Calculated properties

crystal  space group  case  method  energy relative to the unstrained cell [meV/atom]  mean in-plane stress, positive in tension [GPa]
Al1 N2 Sc1  P4/mmm  +0.8% (001) biaxial strain  PET-MAD-S 1.6 (machine-learned potential)  1.778  3.495
TaNb5As2P4  Imm2  -2% biaxial strain in the (001) plane  PBEsol  15.17  -7.692